r2SCAN run on monoclinic Ba5IrAu2 (C2/c) finished: formation energy per atom = -0.49 eV/atom
r²SCAN+rVV10 run on Na2SnSe3 (P21/c) finished: formation energy per atom = -0.92 eV/atom
r2SCAN run on hexagonal BaTaO3 (P63/mmc) finished: formation energy per atom = -3.06 eV/atom
r2SCAN run on 6H-BaTcO3 (P63/mmc) finished: formation energy per atom = -2.43 eV/atom
r2SCAN run on K3BAs2 (C2/c) finished: formation energy per atom = -0.51 eV/atom
r2SCAN run on orthorhombic SrReO4 (Pbcn) finished: formation energy per atom = -2.35 eV/atom
r2SCAN run on orthorhombic Ti3Sn2O10 (Cmm2) finished: formation energy per atom = -2.71 eV/atom
r2SCAN run on monoclinic Co2Ni5 (C2/m) finished: formation energy per atom = 0.00 eV/atom
r2SCAN run on orthorhombic La2Co3 (Cmce) finished: formation energy per atom = -0.02 eV/atom
r2SCAN run on monoclinic CsSi2O4(OH) (C2/m) finished: formation energy per atom = -2.58 eV/atom
r2SCAN run on PdGa2 (Fm-3m) finished: formation energy per atom = -0.44 eV/atom
r²SCAN+U run on monoclinic Mg2Mn3O8 (C2/m) finished: formation energy per atom = -2.26 eV/atom
r2SCAN run on monoclinic Sr2Cu(SeO3)2Cl2 (P21/c) finished: formation energy per atom = -1.77 eV/atom
r²SCAN+rVV10 run on NaCl-type silicon monotelluride finished: formation energy per atom = 0.25 eV/atom
r²SCAN+U run on orthorhombic Ba2CeMnO5 (Pnma) finished: formation energy per atom = -3.02 eV/atom
r2SCAN run on orthorhombic Sc2CuSi3 (Fmmm) finished: formation energy per atom = -0.65 eV/atom